First-principles data

r2SCAN+SOC run on SrMgAuSiGe [C2221] finished: ΔEf = -0.57 eV/atom
optPBE-vdW run on SnPbGe7Si [Cm] finished: mean atomic volume = 26.6 Å^3/atom
DFT-PBEsol run on Si7C [Pm, monoclinic] finished: ΔEf = 0.16 eV/atom
SevenNet-0 (machine-learned potential) run on LaAu2ZnGe2 [P-3m1, trigonal] (remark: doubtful: it relaxed to a cell whose proportions differ from the given one's by over 8%) finished: ΔEf = -0.49 eV/atom
MEAM (force field) run on Ti5Pd [Cmmm], +2% uniaxial strain along [100] finished: uniaxial tensile stress (negative in compression) = 1.754 GPa
DFT (r2SCAN) run on Au2Al2SSe3 [C2, monoclinic] finished: mass per unit volume = 6.294 g cm⁻³, mean nearest-neighbour (NN) spacing = 2.375 Å, a-axis length = 11.94 Å, unit-cell edge length b = 6.036 Å, lattice parameter c = 6.052 Å, lattice angle β of the conventional cell = 119.9 degrees
DFT (r2SCAN) run on Cr2SiMoC4 [P3m1, trigonal] finished: magnetic moment = 0.55 μB per atom
MS-B86bl run on Au2AgZn [P4/mmm, tetragonal], at 9 GPa finished: mean atomic volume = 15.4 Å^3/atom
DFT (LDA) run on Ca4Co [Pm-3m, cubic] finished: DOS within ~0.4 eV of EF = 0.985 states/eV per atom
r2SCAN+D3(BJ) run on InTe [R-3m, rhombohedral], -0.8% biaxial strain in the (0001) plane finished: a-axis length = 4.290 Å, lattice parameter c = 26.90 Å, mass per unit volume = 5.634 g cm⁻³, mean nearest-neighbour (NN) spacing = 2.809 Å, shortest Te–X distance (X in the first shell) = 2.842 Å, longest Te bond length in the first coordination shell = 2.842 Å [measured: unstrained InTe (I4/mcm): density 6.29 g/cm³ (298 K)]
DFT-PBEsol run on RbSr2TlI6 [R3, rhombohedral] finished: single-crystal elastic constant C33 = 15.79 GPa, single-crystal elastic constant C44 = 5.73 GPa, Γ-point frequency of the computational cell's topmost phonon branch = 123.2 cm^-1, ν_VRH = 0.379, longitudinal sound velocity vl (polycrystalline) = 2.176 km s⁻¹, vt (polycrystal) = 0.962 km s⁻¹
MACE-MPA-0 (machine-learned potential) run on LuSbO4 [P2/c, monoclinic] (remark: without LO-TO splitting) finished: maximum zone-center phonon frequency (no LO-TO splitting) = 709 cm^-1
MACE-MPA-0 (machine-learned potential) run on YAuOSe [P4/nmm] (remark: without LO-TO splitting) finished: maximum zone-center phonon frequency (no LO-TO splitting) = 441 cm^-1
MACE-MPA-0+D3(BJ) (machine-learned potential) run on Cs2SnSe3 [Cmcm, orthorhombic] finished: ΔEf = -0.94 eV/atom
r2SCAN+D3(BJ) run on Na2MgZrSe4 [P2/m, monoclinic] (remark: doubtful: it includes the strain energy of another functional's geometry) finished: ΔEf = -1.54 eV/atom
DFT-PBEsol run on SnPbS2 [P-3m1, trigonal] finished: mean atomic volume = 25.0 Å^3/atom